First-principles data

La3FeAl2O9 (space group P4/mmm)
functional: PBE
remark: doubtful: it includes the strain energy of another functional's geometry
formation energy from the elements: -2.94 eV atom⁻¹